Calculated properties

Ba1 Cu2 F7 in C2/c
functional: r2SCAN
g(EF): 0.13 per eV per atom

Y2MgIr4Sn3 in P-4m2
functional: r2SCAN
Re(ε) at 633 nm: 2.2
imaginary part of the dielectric function at 633 nm: 15